Within r2SCAN-D4//ωB97X-D3(BJ), the gas-phase dissociation NbF4(OiPr) → NbF4 + OiPr (remark: not checked against measurements) is found to have a bond dissociation energy at 0 K of 4.07 eV.
the gas-phase dissociation nacnac → CH3NC(CH3)CHC(CH3)N + CH3 (parent molecule: the neutral radical of the N,N'-dimethyl-2,4-pentanediiminato ligand) was studied in CCSD(T)//ωB97X-D3(BJ) (remark: not checked against measurements), where its bond dissociation energy at 0 K equals 3.01 eV.
the gas-phase dissociation PdCp2 → PdCp + Cp was studied in B2GP-PLYP-D3(BJ)//ωB97X-D3(BJ) (remark: not checked against measurements; a ground state's spin is unsure; a structure keeps a stray imaginary mode), where its bond dissociation energy at 0 K equals 2.67 eV.
the gas-phase dissociation Hf(NMe2)3(O2CH) → Hf(NMe2)2(O2CH) + NMe2 was studied in r2SCAN-D4//ωB97X-D3(BJ) (remark: not checked against measurements), where its bond dissociation energy at 0 K equals 3.97 eV.